Computed values

[rVV10] Ba₂BiSbO₆ [C2/m] (remark: doubtful: it includes the strain energy of another functional's geometry): excess enthalpy over a mechanical mixture of C2/m BaBiO₃ and C2/m BaSbO₃ = -112.4 meV per atom